DFT results

DFT (LDA) gives a (110) slab of Ti$_{3}$Te$_{4}$ (about 7 Å thick) a WF of 4.64 eV.

PET-OMAD-S (machine-learned potential) gives AgPdAu2Sn16 (P2) a volume of 24.5 Å³ per atom.

r2SCAN+D3(BJ) gives an As substitutional on Te (AsTe) (site 1 of 2) in trigonal Pt$_{4}$SSe$_{5}$Te$_{2}$ (P3m1, No. 156) (1 in 6) a ΔE$_{sub}$ of 0.00 eV.

PET-MAD-S 1.6 (machine-learned potential) gives an orthorhombic SrCa$_{2}$Ir(001) slab (Cmcm, No. 63) (9.2 Å film) a surface energy per unit area of 0.54 J m⁻².

TASK gives triclinic CsAgRuBr$_{3}$Cl$_{3}$ (P1, No. 1) a largest atomic spin magnetic moment of 1.366 μ_B.

DFT (LDA) gives a Pt substitutional on Pd (PtPd) (next to 2 Ge and 9 Pd) in monoclinic Pd$_{5}$Ge (C2/m, No. 12) (1 in 30) (remark: doubtful: it includes the strain energy of another functional's geometry) a ΔE$_{sub}$ of 0.15 eV.

OFR2 predicts that tetragonal Ta$_{4}$Nb$_{5}$ (I4/mmm, No. 139) has a DOS near E$_{F}$ (about ±0.2 eV) of 1.446 states/eV per atom.

r2SCAN+rVV10 predicts that a sheet of MoTe2 (P-6m2) (1 layer) has an energy of cleavage of 0.22 J m⁻².

hybrid DFT (HSE06) predicts that rhombohedral ordered Cd$_{0.8}$Zn$_{0.2}$Se (R3m, No. 160) has a calculated energy gap of 1.52 eV.

PET-OMAD-S (machine-learned potential) predicts that monoclinic ordered Sr$_{3}$As$_{1.5}$P$_{0.5}$ (Cm, No. 8) has a polycrystalline shear wave velocity of 1.956 km s⁻¹ and an elastic Debye temperature θ$_{D}$ of 206.8 K.

hybrid DFT (HSE06) predicts that a S substitutional on Se (SSe) (site 1 of 2) in monoclinic Sc$_{3}$SbSe$_{2}$ (C2/c, No. 15) (1 in 12) has a ΔE$_{sub}$ of -0.62 eV.

MACE-MPA-0 (machine-learned potential) predicts that the (11-20) surface of PdNiAuIn2 (P3m1) (8.7 Å film) has a surface energy per unit area of 0.85 J m⁻².